Calculated properties

Crystal	Space group	Case	Functional	Computed energy band gap [eV]
C2Cl4N3P	No. 63	-3% uniaxial strain along [001], other dimensions held	HSE06+D3	4.93
Sr2IrGa2	No. 12	-	r²SCAN	0.00
HgGaCl4	No. 2	+1.2% uniaxial strain along [100]	DD-PBE0	5.08
Mg3Sn4GeO8	No. 6	at 1.5 GPa	HSE06	1.00